First-principles data

| crystal | space group | theory | result |
|---|---|---|---|
| PtRhIn₂ | P4/mmm, tetragonal | DFT (PBEsol) | electron-phonon resistivity at 300 K 8.6 micro-ohm cm |
| ordered Sn₀.₁₂₅Ge₀.₇₅Si₀.₁₂₅ | P3m1, trigonal | revTPSS | volume per atom 24.2 Å³ per atom |